DFT results

Sc<sub>2</sub>Zn<sub>3</sub>Ge [#69] by r2SCAN => resistivity–mean free path product along the worst axis 21.4 ×10⁻¹⁶ Ω m², transport spin polarization P<sub>t</sub> 19 %
CaSc<sub>2</sub>MgAu<sub>4</sub> [#166] by r2SCAN => resistivity–mean free path product along the worst axis 14.7 ×10⁻¹⁶ Ω m²
Ba2SrGa [Cmcm] by r2SCAN+rVV10 => resistivity–mean free path product along the worst axis 204 ×10⁻¹⁶ Ω m²
MgMoSn<sub>4</sub> [#140] by r2SCAN => resistivity–mean free path product along the worst axis 26.0 ×10⁻¹⁶ Ω m²
Ca<sub>2</sub>Rh<sub>5</sub>B<sub>4</sub> [#69] by r2SCAN => resistivity–mean free path product along the worst axis 21.8 ×10⁻¹⁶ Ω m²
Cu<sub>5</sub>Sn [#5] by r2SCAN => resistivity–mean free path product along the worst axis 11.9 ×10⁻¹⁶ Ω m²
Cu [#166] by r2SCAN => resistivity–mean free path product along the worst axis 7.72 ×10⁻¹⁶ Ω m²
Mn<sub>3</sub>FeIr<sub>12</sub> [#123] by r2SCAN => resistivity–mean free path product along the worst axis 11.5 ×10⁻¹⁶ Ω m², transport spin polarization P<sub>t</sub> -10 %
BaPt<sub>4</sub>Zn<sub>9</sub> [#140] by r2SCAN => resistivity–mean free path product along the worst axis 17.1 ×10⁻¹⁶ Ω m²
Sr2Au3In4Sn [P-4m2] by r2SCAN => resistivity–mean free path product along the worst axis 26.1 ×10⁻¹⁶ Ω m²
InTiS2 [P3m1] by r2SCAN+rVV10 => resistivity–mean free path product along the worst axis 63.5 ×10⁻¹⁶ Ω m²
Ca<sub>2</sub>Pd<sub>6</sub>InB [#12] by r2SCAN => resistivity–mean free path product along the worst axis 23.5 ×10⁻¹⁶ Ω m²
Ti<sub>2</sub>TaZnC [#123] by r2SCAN => resistivity–mean free path product along the worst axis 15.7 ×10⁻¹⁶ Ω m²
Ba<sub>2</sub>CaAg<sub>3</sub>Sn<sub>4</sub> [#115] by r2SCAN => resistivity–mean free path product along the worst axis 56.9 ×10⁻¹⁶ Ω m²
La<sub>3</sub>Pt<sub>2</sub>ZnIn<sub>3</sub> [#189] by r2SCAN => resistivity–mean free path product along the worst axis 43.8 ×10⁻¹⁶ Ω m²
SrNi<sub>5</sub>Ge<sub>2</sub> [#71] by r2SCAN => resistivity–mean free path product along the worst axis 19.5 ×10⁻¹⁶ Ω m²